Simulation summary

Compound & Symmetry & Case & Functional & Computed band gap [eV] & experiment \\
\hline
H$_2$LiN & I$\bar{4}$ & - & HSE06@PBE & 4.98 & - \\
Bi$_2$SeTe$_2$ & - & sheet & PBE & 0.85 & - \\
GeSi$_5$ & C2/m & -1% uniaxial strain along [001] & GFN1-xTB (tight binding) & 0.16 & - \\
pyrite-type iridium(IV) oxide & - & - & HSE06 & 0.00 & IrO2 (rutile, P42/mnm): band gap = 0 eV (metallic, no gap) \\